Formula; Space group; Method; Absorption cross section per unit volume of a small sphere in water from 400 to 700 nm [μm²/μm³]; Absorption cross section per unit volume of a small sphere in water from 700 to 1350 nm [μm²/μm³]
MgPt4Cu3; Pmma; r²SCAN; 17; 4.6